According to DFT-r2SCAN, Ba3SrP2N6 [P-3m1] has a Ba 5p orbital occupancy per atom of 5.9, a centroid of the occupied Ba 5p PDOS (E_VBM = 0) of -12.83 eV, a P 3p orbital occupancy per atom of 1.6, a centroid of the occupied P 3p PDOS (E_VBM = 0) of -4.70 eV, a N 2p orbital occupancy per atom of 4.5 and a centroid of the occupied N 2p PDOS (E_VBM = 0) of -2.58 eV.
At the r2SCAN+rVV10 level, orthorhombic Sb2Te2S [#62] shows a Sb 5s orbital occupancy per atom of 1.9, a centroid of the occupied Sb 5s PDOS (E_VBM = 0) of -8.84 eV, a Sb 5p orbital occupancy per atom of 2.7, a Te 5s orbital occupancy per atom of 1.9, a centroid of the occupied Te 5s PDOS (E_VBM = 0) of -10.93 eV and a Te 5p orbital occupancy per atom of 4.3.
According to DFT-r2SCAN, KClO2 [Cmcm] has a K 3p orbital occupancy per atom of 6.0, a centroid of the occupied K 3p PDOS (E_VBM = 0) of -13.14 eV, a Cl 3p orbital occupancy per atom of 3.5, a centroid of the occupied Cl 3p PDOS (E_VBM = 0) of -6.23 eV, an O 2p orbital occupancy per atom of 4.7 and a centroid of the occupied O 2p PDOS (E_VBM = 0) of -3.91 eV.
At the DFT-r2SCAN level, cubic Zr2FeCu [#225] shows a Zr 4d orbital occupancy per atom of 3.2, an occupied Zr 4d band center relative to the Fermi level of -2.07 eV, a Fe 3d orbital occupancy per atom of 6.9, an occupied Fe 3d band center relative to the Fermi level of -1.70 eV, a Cu 3d orbital occupancy per atom of 9.6 and an occupied Cu 3d band center relative to the Fermi level of -3.44 eV.
At the DFT-r2SCAN level, tetragonal TaNbSn [#107] shows a Sn 5p orbital occupancy per atom of 2.7 and an occupied Sn 5p band center relative to the Fermi level of -3.60 eV.
According to DFT-r2SCAN, hexagonal Hf6MnAl2 [#189] has a Hf 5d orbital occupancy per atom of 3.1, an occupied Hf 5d band center relative to the Fermi level of -1.62 eV, a Mn 3d orbital occupancy per atom of 5.8, an occupied Mn 3d band center relative to the Fermi level of -2.28 eV, an Al 3p orbital occupancy per atom of 2.4 and an occupied Al 3p band center relative to the Fermi level of -2.30 eV.
At the r2SCAN+rVV10 level, RbSrTaS4 [P21/m] shows a Rb 4p orbital occupancy per atom of 6.0, a centroid of the occupied Rb 4p PDOS (E_VBM = 0) of -9.71 eV, a Ta 5d orbital occupancy per atom of 3.7, a S 3p orbital occupancy per atom of 4.8 and a centroid of the occupied S 3p PDOS (E_VBM = 0) of -1.59 eV.
According to DFT-r2SCAN, tetragonal MgNi15Al4 [#123] has a Ni 3d orbital occupancy per atom of 8.9, an occupied Ni 3d band center relative to the Fermi level of -2.01 eV, an Al 3p orbital occupancy per atom of 2.4 and an occupied Al 3p band center relative to the Fermi level of -4.34 eV.
According to DFT-r2SCAN, monoclinic Sr2Ag [#12] has an Ag 4d orbital occupancy per atom of 9.9 and an occupied Ag 4d band center relative to the Fermi level of -5.06 eV.
According to r2SCAN+U, monoclinic BaFe4Ti2O11 [#15] has a Ba 5p orbital occupancy per atom of 5.9, a centroid of the occupied Ba 5p PDOS (E_VBM = 0) of -10.74 eV, a Fe 3d orbital occupancy per atom of 5.6, a centroid of the occupied Fe 3d PDOS (E_VBM = 0) of -5.82 eV, a Ti 3d orbital occupancy per atom of 1.9 and a centroid of the occupied Ti 3d PDOS (E_VBM = 0) of -3.60 eV.
At the DFT-r2SCAN level, YIn(AsO4)2 [I-4m2] shows an Y 4d orbital occupancy per atom of 1.1, a centroid of the occupied Y 4d PDOS (E_VBM = 0) of -2.65 eV, an In 5s orbital occupancy per atom of 0.5, a centroid of the occupied In 5s PDOS (E_VBM = 0) of -5.07 eV, an In 5p orbital occupancy per atom of 0.7 and a centroid of the occupied In 5p PDOS (E_VBM = 0) of -3.57 eV.
According to DFT-r2SCAN, rhombohedral Co2ZnC [#166] has a Co 3d orbital occupancy per atom of 7.8, an occupied Co 3d band center relative to the Fermi level of -1.89 eV, a Zn 3d orbital occupancy per atom of 10, an occupied Zn 3d band center relative to the Fermi level of -7.28 eV, a C 2p orbital occupancy per atom of 3.4 and an occupied C 2p band center relative to the Fermi level of -5.65 eV.
At the r2SCAN+U level, monoclinic Tl2PuBr6 [#14] shows a Br 4p orbital occupancy per atom of 5.2 and a centroid of the occupied Br 4p PDOS (E_VBM = 0) of -1.39 eV.
According to DFT-r2SCAN, hexagonal Mo4GaAlC2 [#187] has a Mo 4d orbital occupancy per atom of 5.2, an occupied Mo 4d band center relative to the Fermi level of -3.53 eV, a Ga 4s orbital occupancy per atom of 1.1, an occupied Ga 4s band center relative to the Fermi level of -6.96 eV, a Ga 4p orbital occupancy per atom of 2.1 and an occupied Ga 4p band center relative to the Fermi level of -3.77 eV.
According to r2SCAN+rVV10, triclinic C12H14ClNO2S [#2] has a N 2p orbital occupancy per atom of 3.8, a centroid of the occupied N 2p PDOS (E_VBM = 0) of -3.20 eV, a S 3p orbital occupancy per atom of 3.9, a centroid of the occupied S 3p PDOS (E_VBM = 0) of -2.34 eV, a Cl 3p orbital occupancy per atom of 5.1 and a centroid of the occupied Cl 3p PDOS (E_VBM = 0) of -3.07 eV.
At the DFT-r2SCAN level, rhombohedral Sc4Pd2CuIn [#166] shows a Sc 3d orbital occupancy per atom of 1.8, an occupied Sc 3d band center relative to the Fermi level of -2.08 eV, a Pd 4d orbital occupancy per atom of 9.3, an occupied Pd 4d band center relative to the Fermi level of -3.57 eV, a Cu 3d orbital occupancy per atom of 9.7 and an occupied Cu 3d band center relative to the Fermi level of -3.41 eV.
At the DFT-r2SCAN level, tetragonal La2AgAu3In4 [#115] shows a La 5d orbital occupancy per atom of 2.0, an occupied La 5d band center relative to the Fermi level of -2.04 eV, a La 4f orbital occupancy per atom of 0.1, an occupied La 4f band center relative to the Fermi level of -1.49 eV, an Ag 4d orbital occupancy per atom of 9.7 and an occupied Ag 4d band center relative to the Fermi level of -5.00 eV.
According to r2SCAN+U, monoclinic CuPtO4 [#14] has a Cu 3d orbital occupancy per atom of 9.0, an occupied Cu 3d band center relative to the Fermi level of -4.77 eV, a Pt 5d orbital occupancy per atom of 7.3, an occupied Pt 5d band center relative to the Fermi level of -4.79 eV, an O 2p orbital occupancy per atom of 4.8 and an occupied O 2p band center relative to the Fermi level of -3.80 eV.
At the r2SCAN+rVV10 level, monoclinic Sr3Ce2HfAs6 [#12] shows a Ce 5d orbital occupancy per atom of 2.3, a Ce 4f orbital occupancy per atom of 1.0, a centroid of the occupied Ce 4f PDOS (E_VBM = 0) of -0.63 eV, a Hf 5d orbital occupancy per atom of 2.7, an As 4s orbital occupancy per atom of 1.6 and a centroid of the occupied As 4s PDOS (E_VBM = 0) of -9.63 eV.
At the DFT-r2SCAN level, YbCo2Si2 [I4/mmm] shows a Si 3p orbital occupancy per atom of 2.9 and an occupied Si 3p band center relative to the Fermi level of -3.68 eV.
According to DFT-r2SCAN, Chevrel-phase CeMo6Se8 [#148] has a Ce 5d orbital occupancy per atom of 1.7, a Ce 4f orbital occupancy per atom of 1.3, an occupied Ce 4f band center relative to the Fermi level of -0.58 eV, a Mo 4d orbital occupancy per atom of 5.2, an occupied Mo 4d band center relative to the Fermi level of -2.46 eV and a Se 4p orbital occupancy per atom of 4.4.
At the DFT-r2SCAN level, tetragonal LaSc2Al [#123] shows a La 5d orbital occupancy per atom of 2.7, an occupied La 5d band center relative to the Fermi level of -1.07 eV, a La 4f orbital occupancy per atom of 0.1, an occupied La 4f band center relative to the Fermi level of -0.61 eV, a Sc 3d orbital occupancy per atom of 1.8 and an occupied Sc 3d band center relative to the Fermi level of -1.22 eV.
According to r2SCAN+rVV10, hexagonal W3Te2Se4 [#187] has a W 5d orbital occupancy per atom of 5.1, a centroid of the occupied W 5d PDOS (E_VBM = 0) of -3.08 eV, a Te 5s orbital occupancy per atom of 1.8, a centroid of the occupied Te 5s PDOS (E_VBM = 0) of -11.37 eV, a Te 5p orbital occupancy per atom of 4.1 and a centroid of the occupied Te 5p PDOS (E_VBM = 0) of -3.33 eV.
According to DFT-r2SCAN, YGeS [P4/nmm] has an Y 4d orbital occupancy per atom of 1.9, a Ge 4s orbital occupancy per atom of 1.4, an occupied Ge 4s band center relative to the Fermi level of -8.05 eV, a Ge 4p orbital occupancy per atom of 2.7, a S 3p orbital occupancy per atom of 4.7 and an occupied S 3p band center relative to the Fermi level of -3.37 eV.